Calculated properties

Task: estimate the GGA-PBEsol result for the Ag impurity on the (111) surface of Ni (space group Fm3̄m) (unreconstructed, with the A step (close-packed, with a square microfacet), on the vicinal (557) surface with terraces 12.0 Å wide, one Ag per 7.3 Å of step, with Ag in place of a step-edge Ni atom).
Answer: Ag site moment, m(Ag) 0.0 μ_B